Calculated properties

AgGa3P2Se2 in P-4m2 was studied in HLE16 (remark: doubtful), where its hole mass (harmonic mean over directions) equals 0.496 m_e.
Within HSE06 hybrid DFT, KNbO3 in Amm2 (remark: doubtful) is found to have a hole mass (harmonic mean over directions) of 1.532 m_e.
Within LMBJ, RbKNb2O6 in Amm2 (1 + 1 superlattice) (remark: doubtful) is found to have a hole mass (harmonic mean over directions) of 2.005 m_e.
disodium metasilicate in Cmc2_1 was studied in SOGGA (remark: doubtful), where its hole mass (harmonic mean over directions) equals 3.176 m_e.
CuAgAl2O4 in R-3m (superlattice with 1/1 periodicity) was studied in SCAN+rVV10 (remark: doubtful), where its hole mass (harmonic mean over directions) equals 8.949 m_e.
Within r2SCAN meta-GGA, PbCdSTe in R3m is found to have a hole mass (harmonic mean over directions) of 0.521 m_e.
LuHBr2 in P63/mmc was studied in vdW-DF-C09, where its hole mass (harmonic mean over directions) equals 1.028 m_e.
Within WC, LaLuV2O8 in I-4m2 (superlattice with 1/1 periodicity) (remark: doubtful) is found to have a hole mass (harmonic mean over directions) of 4.164 m_e.